First-principles data

Within r2SCAN+U, a (101)-oriented surface of SrV$_{3}$O$_{7}$ (Pmmn, #59) (O (out of VO) termination above 2 O, Sr, V (out of VO) and 2 O, from the bulk band edges) is found to have an electron affinity of 3.22 eV.
Within DFT-r2SCAN, a (110)-oriented surface of Hg$_{2}$GeSiP$_{4}$ (I$\bar{4}$, #82) (P termination above HgGe, from the bulk band edges) is found to have an electron affinity of 4.23 eV.
Within r2SCAN+rVV10, a (0001)-oriented surface of hafnium diselenide (R$\bar{3}$m, #166) (Se termination above Hf, from the bulk band edges) is found to have an electron affinity of 5.18 eV.
A (001)-oriented surface of C$_{16}$H$_{12}$CdCl$_{2}$N$_{4}$O$_{2}$ (C2/c, #15) (H termination above H and H, from the bulk band edges) was studied in r2SCAN+rVV10, where its electron affinity equals 2.33 eV.
Within r2SCAN+rVV10, a (001)-oriented surface of Sr$_{2}$SiTe$_{2}$S$_{2}$ (P2$_{1}$/m, #11) (Sr termination above Te and 2 S, from the bulk band edges) is found to have an electron affinity of 2.27 eV.
Within DFT-r2SCAN, the (10-1) surface of Sr3Si4P6 (P21/m) (ending in SrSi over 2 P, from the bulk band edges) is found to have an electron affinity of 2.22 eV.
A (10$\bar{1}$10)-oriented surface of RbFe(SeO$_{3}$)(SeO$_{4}$) (R$\bar{3}$m, #166) (O termination above O, O and Se, from the bulk band edges) was studied in r2SCAN+U, where its electron affinity equals 5.13 eV.
Within DFT-HSE06, the (310) surface of Y2MnO4(AsO4) (I-4m2) (ending in O over O, O, YAs and O, from the bulk band edges) is found to have an electron affinity of 4.98 eV.
A (120)-oriented surface of ZnAlON (Pca2$_{1}$, #29) (Zn$_{0.5}$O$_{0.5}$ (out of ZnAlON) termination above Zn$_{0.5}$AlO$_{0.5}$N (out of ZnAlON) and ZnAlON, from the bulk band edges) was studied in DFT-HSE06, where its electron affinity equals 3.11 eV.
Within r2SCAN+rVV10, the (001) surface of Cu2CdSnTe3Se (Cm) (ending in half a plane of Cu over 2 Te, from the bulk band edges) is found to have an electron affinity of 4.45 eV.
A (101)-oriented surface of AgCuIn$_{2}$Se$_{4}$ (I$\bar{4}$, #82) (Se termination above In, Se and In, from the bulk band edges) was studied in r2SCAN+rVV10, where its electron affinity equals 5.23 eV.
Within r2SCAN+U, a (10$\bar{2}$)-oriented surface of cobalt pyroborate (P$\bar{1}$, #2) (O termination above O and Co$_{2}$B$_{2}$O, from the bulk band edges) is found to have an electron affinity of 2.70 eV.
Within DFT-r2SCAN, a (110)-oriented surface of Pr$_{3}$SbO$_{7}$ (Cmcm, #63) (a half-occupied layer of O termination above O, from the bulk band edges) (remark: 4f levels left out) is found to have an electron affinity of 2.28 eV.
A (111)-oriented surface of Ca$_{2}$BiFeO$_{6}$ (C2/m, #12) (O termination above O and O, from the bulk band edges) was studied in r2SCAN+U, where its electron affinity equals 4.59 eV.
Within DFT-HSE06, a (01$\bar{1}$8)-oriented surface of HgCdTe$_{2}$ (R3m, #160) (HgCdTe$_{2}$ termination above HgCdTe$_{2}$, from the bulk band edges) is found to have an electron affinity of 4.82 eV.
Within DFT-HSE06, the (10-11) surface of Ho(OH)3 (P63/m) (ending in half a plane of H over O, half a plane of H and O, from the bulk band edges) (remark: 4f levels left out) is found to have an electron affinity of 0.54 eV.
Within DFT-HSE06, a (010)-oriented surface of BaMnP$_{2}$O$_{7}$ (P2$_{1}$/c, #14) (P termination above O, from the bulk band edges) is found to have an electron affinity of 0.81 eV.
Within r2SCAN+rVV10, a (100)-oriented surface of BaGa$_{2}$Sb$_{2}$ (Pnma, #62) (Ga termination above Ba, from the bulk band edges) is found to have an electron affinity of 3.30 eV.
A (10$\bar{1}$)-oriented surface of BiTa$_{3}$O$_{9}$ (P2$_{1}$/m, #11) (Bi termination above 2 O, from the bulk band edges) was studied in DFT-r2SCAN, where its electron affinity equals 3.23 eV.
A (001)-oriented surface of Ba$_{3}$MnSb$_{2}$O$_{9}$ (C2/c, #15) (a half-occupied layer of Mn termination above O, from the bulk band edges) was studied in r2SCAN+U, where its electron affinity equals 1.54 eV.
A (10$\bar{1}$0)-oriented surface of MgZnSnF$_{6}$ (P312, #149) (a half-occupied layer of SnF$_{2}$ termination above Mg, from the bulk band edges) was studied in DFT-r2SCAN, where its electron affinity equals 2.24 eV.
Within DFT-HSE06, a (110)-oriented surface of Zn$_{3}$BeS$_{4}$ (I$\bar{4}$2m, #121) (S termination above 2 Zn, from the bulk band edges) is found to have an electron affinity of 2.77 eV.
A (001)-oriented surface of Zn$_{2}$GeSiP$_{4}$ (I$\bar{4}$, #82) (a half-occupied layer of ZnGe termination above 2 P, from the bulk band edges) was studied in DFT-r2SCAN, where its electron affinity equals 3.35 eV.
Within DFT-r2SCAN, a (120)-oriented surface of wurtzite-stannite Cu$_{2}$CdSiS$_{4}$ (CuS termination above CdS and S, from the bulk band edges) is found to have an electron affinity of 3.57 eV.
Within DFT-HSE06, the (110) surface of LaSi2P6 (Cmc21) (ending in 2 P over LaSiP, from the bulk band edges) is found to have an electron affinity of 4.07 eV.
A (10$\bar{1}$0)-oriented surface of calcium chloride hydroxide (P6$_{3}$mc, #186) (a half-occupied layer of O$_{2}$H$_{2}$ termination above CaCl, from the bulk band edges) was studied in DFT-HSE06, where its electron affinity equals 1.48 eV.
A (110)-oriented surface of calcium tungsten oxide (I4$_{1}$/amd, #141) (2 O termination above CaW, from the bulk band edges) was studied in DFT-r2SCAN, where its electron affinity equals 3.32 eV.
Within r2SCAN+rVV10, a (111)-oriented surface of Ag$_{3}$NbSe$_{2}$S$_{2}$ (Cmm2, #35) (Ag (out of Ag$_{2}$Se) termination above S, from the bulk band edges) is found to have an electron affinity of 3.13 eV.
A (001)-oriented surface of Gd$_{5}$Y$_{11}$O$_{24}$ (P1, #1) (YO$_{2}$ termination above Y$_{2}$O$_{2}$, from the bulk band edges) was studied in DFT-r2SCAN, where its electron affinity equals 0.84 eV.
A (512)-oriented surface of Ba$_{3}$SrCa$_{2}$Te$_{6}$ (C2/m, #12) (BaCaTe$_{2}$ (out of Ba$_{3}$SrCa$_{2}$Te$_{6}$) termination above Ba$_{2}$Ca$_{2}$Te$_{4}$ (out of Ba$_{3}$SrCa$_{2}$Te$_{6}$) and Ba$_{3}$SrCa$_{2}$Te$_{6}$, from the bulk band edges) was studied in DFT-HSE06, where its electron affinity equals 2.55 eV.
A (0001)-oriented surface of Bi$_{4}$GeS$_{7}$ (P$\bar{3}$m1, #164) (S termination above Bi, S and Ge, from the bulk band edges) was studied in r2SCAN+rVV10, where its electron affinity equals 5.23 eV.
A (100)-oriented surface of Cd$_{3}$ZnTe$_{4}$ (P$\bar{4}$3m, #215) (a half-occupied layer of Cd termination above 2 Te, from the bulk band edges) was studied in r2SCAN+rVV10, where its electron affinity equals 3.97 eV.